Computed values

Al7P2As3Bi2 [R3m], -0.8% biaxial strain parallel to (0001); SevenNet-0 (machine-learned potential); ΔE vs. the undeformed cell 0.887 meV atom⁻¹; half-trace of the in-plane stress tensor (compression negative) -0.729 GPa
ZrTaSi [P-62m]; DFT (r2SCAN); theoretical energy band gap 0.00 eV
Ti2MoWAg6Al6 [Fmmm]; EAM (force field); atomic volume 17.2 Å³ per atom
NdPd2Sn2 [I4/mmm]; DFT-PBEsol; c-axis lattice parameter 10.77 Å; mass per unit volume 8.899 g/cm3; mean nearest-neighbor separation 2.792 Å; minimum distance from Nd to its nearest neighbors 3.498 Å; longest Nd bond length in the first coordination shell 3.521 Å